Crystal  Case  Functional  Remark  Result
CHNC(a) → CH(a) + CN(a) on the ruthenium (10-11) surface  -  RPBE//rev-vdW-DF2  not checked against measurements  energy change of the surface reaction, each species adsorbed on its own -1.55 eV
the reaction MoI* → Mo* + I* on Mo(110) precovered with 14.3 Si per nm²  1.12 nm² cell  optB88-vdW//rev-vdW-DF2  this method puts whole depositions too far uphill; the surface itself rearranges; an adsorbed state may be short-lived  energy change of the surface reaction, each species adsorbed on its own 0.28 eV
reaction Rh(hfac)(CO)2* → Rh(CF3C(O)CC(CF3)O)(CO)2* + H* on Rh(211)  hfac: hexafluoroacetylacetonate  r2SCAN+rVV10//rev-vdW-DF2  this method puts whole depositions too far uphill; the slab's lower magnetic state isn't used  energy change of the surface reaction, each species adsorbed on its own -0.10 eV
methylated amorphous SiO2 (a model of SiOCH), with 2.8 Si-CH3 and 1.4 OH per nm²  reaction OH* + BuSH → SBu* + H2O (BuSH = butanethiol), 1.45 nm² cell  ωB97M-V//r2SCAN+rVV10  not checked against measurements; one patch of a glass that a learned potential made; the slab may have a lower form  ΔE_rxn (separated reactants → adsorbed products) -0.04 eV; E(separated products) − E(separated reactants) 0.24 eV; product desorption energy 0.28 eV